At the DFT-PBEsol level, tetragonal PdMn in P4/mmm, #123 (+2% isotropic strain within the (001) plane) (remark: not the ground state) shows a density of states within about 0.2 eV of the Fermi level of 0.507 states/eV per atom, a mean Fermi velocity of 5.505 10⁵ m/s, a spin polarisation near the Fermi level of -44.59 % and a largest spin moment on one atom of 3.962 μB. As measured, unstrained PdMn (CuAuI type, P4/mmm) has an ordered moment of 4.4 μB (for Mn, 298 K, neutron diffraction).
According to DFT-PBEsol, tetragonal CdAg₄La₅ in P4/mmm, #123 ((001) biaxial strain, ε_∥ = +2%, ε_⊥ = 0) has a density of states within about 0.2 eV of the Fermi level of 1.133 states/eV per atom and a mean in-plane stress, positive in tension of 2.132 GPa.
According to r2SCAN-L, fcc rhodium (under uniaxial strain of +2% in the [110] direction, other dimensions fixed) has a density of states within about 0.2 eV of the Fermi level of 1.451 states/eV per atom, a mean Fermi velocity of 5.588 10⁵ m/s, an energy relative to the unstrained cell of 7.946 meV/atom and a uniaxial stress, positive in tension of 8.757 GPa.
At the DFT-HSE06 level, AuNiSn in P-62m (+0.8% biaxial strain in the (11-20) plane) shows a density of states within about 0.2 eV of the Fermi level of 0.430 states/eV per atom.